Formula	Method	Remark	hop frequency per pathway in the easiest direction at 25 °C [s⁻¹]	hop frequency per pathway in the easiest direction at 100 °C [s⁻¹]	hop frequency per pathway in the easiest direction at 250 °C [s⁻¹]	hop frequency per pathway in the easiest direction at 400 °C [s⁻¹]
individual Ru adatom on a one-atom-thick Ag overlayer lattice-matched to its Ru(0001) substrate	transition-state theory on r²SCAN+rVV10	not checked against measurements; the added element's arrangement is assumed; only a scale, as the barrier is under 3 kT	5.8e+11	7e+11	8.8e+11	9.9e+11
a single Ru adatom on Cu(111) under 1.5% of biaxial tension	transition-state theory on PBEsol with r²SCAN+rVV10's prefactor	not checked against measurements; only a scale, as the barrier is under 3 kT	8.9e+11	1e+12	1.2e+12	1.3e+12